According to LDA, GeSi₂SnTa₁₂ [Fm3̄] (remark: doubtful: it includes the strain energy of another functional's geometry) has a mixing energy relative to Ta₆GeSi and Ta₆SnSi in the Pm3̄ structure of -7.998 meV per atom.